Compound  Space group  Method  Result
Pd3Pb  Pm-3m, no. 221  r2SCAN  planar-surface α_s 34 %; LSPR quality factor −ε′/ε″ (λ = 633 nm) 0.43; reflectivity R(λ = 633 nm) 71 %; daylight transmittance at a film thickness of 10 nm 14 %; variation of reflectance R with polarisation at 633 nm 0 points; second-highest principal plasma energy divided by the highest 1
YPtGe  Pnma, no. 62  r2SCAN  planar-surface α_s 50 %; LSPR quality factor −ε′/ε″ (λ = 633 nm) 0.00; reflectivity R(λ = 633 nm) 43 %; daylight transmittance at a film thickness of 10 nm 35 %; variation of reflectance R with polarisation at 633 nm 18 points
LiNiAs  R-3m, no. 166  r2SCAN  planar-surface α_s 44 %; LSPR quality factor −ε′/ε″ (λ = 633 nm) 0.46; reflectivity R(λ = 633 nm) 56 %; daylight transmittance at a film thickness of 10 nm 42 %; variation of reflectance R with polarisation at 633 nm 32 points; average interband ε_2 from 800 to 2500 nm 19.6
PuB6  Pm-3m, no. 221  r2SCAN  planar-surface α_s 59 %; LSPR quality factor −ε′/ε″ (λ = 555 nm) 0.00; reflectivity R(λ = 555 nm) 31 %; daylight transmittance at a film thickness of 10 nm 48 %; variation of reflectance R with polarisation at 555 nm 4 points; second-highest principal plasma energy divided by the highest 1
BaYTe2  P63/mmc  r2SCAN  planar-surface α_s 68 %; daylight transmittance at a film thickness of 200 nm 23 %
gersdorffite-P213 (NiAsS)  -  r2SCAN  planar-surface α_s 50 %; LSPR quality factor −ε′/ε″ (λ = 633 nm) 0.00; reflectivity R(λ = 633 nm) 44 %
ordered LiIn0.5Ga0.5  F-43m, no. 216  r2SCAN  planar-surface α_s 42 %; LSPR quality factor −ε′/ε″ (λ = 250 nm) 2.27; reflectivity R(λ = 250 nm) 77 %; daylight transmittance at a film thickness of 10 nm 13 %
CaRu2Ge2  I4/mmm, no. 139  r2SCAN  planar-surface α_s 51 %; LSPR quality factor −ε′/ε″ (λ = 633 nm) 0.00; reflectivity R(λ = 633 nm) 44 %; daylight transmittance at a film thickness of 10 nm 33 %; variation of reflectance R with polarisation at 633 nm 7 points; second-highest principal plasma energy divided by the highest 1
hexagonal Pd2As  -  r2SCAN  planar-surface α_s 41 %; LSPR quality factor −ε′/ε″ (λ = 800 nm) 0.00; reflectivity R(λ = 800 nm) 58 %; daylight transmittance at a film thickness of 10 nm 25 %; variation of reflectance R with polarisation at 800 nm 1 points
MgIn2Sn2  C2/m, no. 12  r2SCAN  planar-surface α_s 15 %; LSPR quality factor −ε′/ε″ (λ = 532 nm) 1.89; reflectivity R(λ = 532 nm) 86 %; daylight transmittance at a film thickness of 10 nm 11 %
SbP  R3m, no. 160  r2SCAN  planar-surface α_s 39 %; LSPR quality factor −ε′/ε″ (λ = 633 nm) 0.00; reflectivity R(λ = 633 nm) 61 %; daylight transmittance at a film thickness of 10 nm 12 %; variation of reflectance R with polarisation at 633 nm 11 points; average interband ε_2 from 800 to 2500 nm 42.4
CsPt4Ge4  I4/m  r2SCAN  planar-surface α_s 54 %; LSPR quality factor −ε′/ε″ (λ = 633 nm) 0.00; reflectivity R(λ = 633 nm) 48 %; daylight transmittance at a film thickness of 10 nm 23 %
NbRhB  Pnma, no. 62  r2SCAN  planar-surface α_s 41 %; LSPR quality factor −ε′/ε″ (λ = 250 nm) 0.17; reflectivity R(λ = 250 nm) 48 %; daylight transmittance at a film thickness of 10 nm 18 %; variation of reflectance R with polarisation at 250 nm 10 points; second-highest principal plasma energy divided by the highest 0.90
SrSb2SeF  P21/m, no. 11  r2SCAN  planar-surface α_s 45 %; LSPR quality factor −ε′/ε″ (λ = 633 nm) 0.08; reflectivity R(λ = 633 nm) 55 %; daylight transmittance at a film thickness of 10 nm 33 %
ZrNiP  Pnma, no. 62  r2SCAN  planar-surface α_s 49 %; LSPR quality factor −ε′/ε″ (λ = 633 nm) 0.00; reflectivity R(λ = 633 nm) 50 %; variation of reflectance R with polarisation at 633 nm 10 points; second-highest principal plasma energy divided by the highest 0.87
NbMoSeS2  P-1, no. 2  r2SCAN  planar-surface α_s 60 %; LSPR quality factor −ε′/ε″ (λ = 633 nm) 0.00; reflectivity R(λ = 633 nm) 39 %; daylight transmittance at a film thickness of 10 nm 35 %; variation of reflectance R with polarisation at 633 nm 4 points; second-highest principal plasma energy divided by the highest 0.89
Zr2CBi2  R-3m, no. 166  r2SCAN+rVV10  planar-surface α_s 44 %; LSPR quality factor −ε′/ε″ (λ = 633 nm) 0.00; reflectivity R(λ = 633 nm) 51 %
CuGaAl  P4/nmm  r2SCAN  planar-surface α_s 33 %; LSPR quality factor −ε′/ε″ (λ = 633 nm) 0.00; reflectivity R(λ = 633 nm) 58 %
CaMgAl  Imma, no. 74  r2SCAN  planar-surface α_s 30 %; LSPR quality factor −ε′/ε″ (λ = 250 nm) 1.08; reflectivity R(λ = 250 nm) 58 %; daylight transmittance at a film thickness of 10 nm 33 %; variation of reflectance R with polarisation at 250 nm 3 points
ZrTe  P63/mmc, no. 194  r2SCAN+rVV10  planar-surface α_s 50 %; LSPR quality factor −ε′/ε″ (λ = 633 nm) 0.00; reflectivity R(λ = 633 nm) 44 %; daylight transmittance at a film thickness of 10 nm 31 %; variation of reflectance R with polarisation at 633 nm 7 points; average interband ε_2 from 800 to 2500 nm 29.8
HfTa8  I4/mmm, no. 139  r2SCAN  planar-surface α_s 32 %; LSPR quality factor −ε′/ε″ (λ = 633 nm) 0.78; reflectivity R(λ = 633 nm) 59 %; luminous transmittance T_lum at a film thickness of 10 nm 46 %
Th3Ru2Al4  P-6, no. 174  r2SCAN  planar-surface α_s 39 %; LSPR quality factor −ε′/ε″ (λ = 800 nm) 0.00; reflectivity R(λ = 800 nm) 60 %; daylight transmittance at a film thickness of 10 nm 18 %
SrCa2Pt  Cmcm, no. 63  r2SCAN  planar-surface α_s 39 %; LSPR quality factor −ε′/ε″ (λ = 633 nm) 0.77; reflectivity R(λ = 633 nm) 62 %; daylight transmittance at a film thickness of 10 nm 50 %; variation of reflectance R with polarisation at 633 nm 9 points; average interband ε_2 from 800 to 2500 nm 31.6
SrPt2Al2  I4/mmm, no. 139  r2SCAN  planar-surface α_s 30 %; LSPR quality factor −ε′/ε″ (λ = 633 nm) 1.10; reflectivity R(λ = 633 nm) 74 %; daylight transmittance at a film thickness of 10 nm 35 %; variation of reflectance R with polarisation at 633 nm 6 points; average interband ε_2 from 800 to 2500 nm 33.3
BaIrIn4  Pmma  r2SCAN  planar-surface α_s 43 %; LSPR quality factor −ε′/ε″ (λ = 633 nm) 0.16; reflectivity R(λ = 633 nm) 61 %; daylight transmittance at a film thickness of 10 nm 20 %; variation of reflectance R with polarisation at 633 nm 14 points
LiIn3Bi  Cm  r2SCAN+rVV10  planar-surface α_s 26 %; LSPR quality factor −ε′/ε″ (λ = 532 nm) 0.83; reflectivity R(λ = 532 nm) 73 %; daylight transmittance at a film thickness of 10 nm 15 %; variation of reflectance R with polarisation at 532 nm 5 points; second-highest principal plasma energy divided by the highest 0.97
3R-Nb2CS2  -  r2SCAN  planar-surface α_s 54 %; LSPR quality factor −ε′/ε″ (λ = 633 nm) 0.00; reflectivity R(λ = 633 nm) 30 %; daylight transmittance at a film thickness of 10 nm 42 %
PtZnSn  F-43m  r2SCAN  planar-surface α_s 23 %; LSPR quality factor −ε′/ε″ (λ = 633 nm) 3.08; reflectivity R(λ = 633 nm) 85 %; daylight transmittance at a film thickness of 10 nm 57 %
PdGaAl  F-43m, no. 216  r2SCAN  planar-surface α_s 19 %; LSPR quality factor −ε′/ε″ (λ = 633 nm) 4.41; reflectivity R(λ = 633 nm) 90 %; daylight transmittance at a film thickness of 10 nm 57 %; variation of reflectance R with polarisation at 633 nm 0 points; second-highest principal plasma energy divided by the highest 1
LuTe4  P4/nmm, no. 129  r2SCAN+rVV10  planar-surface α_s 41 %; LSPR quality factor −ε′/ε″ (λ = 633 nm) 1.47; reflectivity R(λ = 633 nm) 64 %; daylight transmittance at a film thickness of 10 nm 61 %; variation of reflectance R with polarisation at 633 nm 58 points
AcNiSn3  Cmmm  r2SCAN  planar-surface α_s 45 %; LSPR quality factor −ε′/ε″ (λ = 633 nm) 0.00; reflectivity R(λ = 633 nm) 54 %; daylight transmittance at a film thickness of 10 nm 26 %; variation of reflectance R with polarisation at 633 nm 3 points; average interband ε_2 from 800 to 2500 nm 30.1
HfRe  Pm-3m, no. 221  r2SCAN  planar-surface α_s 36 %; LSPR quality factor −ε′/ε″ (λ = 800 nm) 2.12; reflectivity R(λ = 800 nm) 81 %; daylight transmittance at a film thickness of 10 nm 46 %